Simulation summary

## the gas-phase dissociative ionization e⁻ + ScH2(NH2) → ScH(NH2) + H⁺ + 2 e⁻
PBE0-D3(BJ)//ωB97X-D3(BJ) results
remark: not checked against measurements
thermochemical threshold energy at 0 K: 16.62 eV

## atomic Cl adsorbed on Al-terminated θ-CuAl2(001) precovered with 5.5 Cl per nm², 1.46 nm² cell
RPBE//rev-vdW-DF2 results
remark: the same calculation in rev-vdW-DF2 missed its lab check on clean surfaces
adsorption energy (negative if bound): -2.85 eV
change in adsorption energy from the clean surface (positive if weaker): 0.73 eV

## reaction [Ni(H2O)6]²⁺ + NH2OH ⇌ [Ni(NH2OH)(H2O)5]²⁺ + H2O in aqueous solution, ligand, in any protonation state: hydroxylamine
LC-ωPBE-D3(BJ)/SMD//B3LYP-D4 with no outer waters results
remark: the same calculation in ωB97M-V/SMD missed its lab check; the method's mean absolute error on like measurements is 8.8 log units
log10 of the binding constant at 25 °C: 4.1

## Sc_Al at the Σ11 (113)[1-10] symmetric tilt boundary in L1_2-ordered Al3Sc, one antisite per 1.11 nm² of boundary area
RPBE results
remark: not checked against measurements
segregation energy from a substitutional site in bulk Al3Sc (negative if bound) (most stable site): -0.51 eV